Crystal; System; Theory; Remark; Result
orthorhombic Hf0.5Zr0.5O2(100) film on an amorphous SiO2 substrate; "Zr atom (bonded to 6 O at 2.04 to 2.30 Å and 1 Si at 2.76 Å; 2.1 Å from the defect's centre; 1.3 Å into the orthorhombic Hf0.5Zr0.5O2 from the interface) at an O vacancy (charge -2; 0.4 Å into the orthorhombic Hf0.5Zr0.5O2 from the interface) in a stack"; HSE06 ΔSCF; "atoms' shifts narrowly missed their lab check; one small model of the interface; the alloy is an ordered stand-in"; ΔBE Zr 3d vs. the mean reference line in pristine orthorhombic Hf0.5Zr0.5O2 -1.79 eV
Hf0.5Zr0.5O2/SiO2/Si(001); "Zr atom (bonded to 6 O at 1.96 to 2.17 Å; 2.6 Å from the defect's centre; 0.2 Å into the amorphous SiO2 from the SiO2/Hf0.5Zr0.5O2 interface nearest the channel's lower face) at an O vacancy (charge 0; 0.8 Å into the amorphous SiO2 from the SiO2/Hf0.5Zr0.5O2 interface nearest the channel's lower face) in a stack"; HSE06 ΔSCF; "atoms' shifts narrowly missed their lab check; one small model of the interface; atoms move off their sites; without the defect, a final state kept from drawing electrons into an empty level; a final state kept from drawing electrons into an empty level"; Zr 3d BE shift vs. the same atom without the defect -0.01 eV
AlN; zirconium-nitrogen pair (Zr(Al)–N(i)), charge 0, atom: Zr with 6 N at 2.05 to 2.83 Å, part of the defect; r2SCAN ΔSCF; such values missed their lab check, which had only other elements; "Zr 3d core-level shift with respect to Zr_Al in the +1 charge state -1.18 eV; Zr 3d BE shift due to initial-state effects, relative to the Zr-on-Al defect at q = +1 -1.12 eV; final-state contribution to the Zr 3d core-level shift relative to Zr on the Al site in charge state +1 -0.06 eV"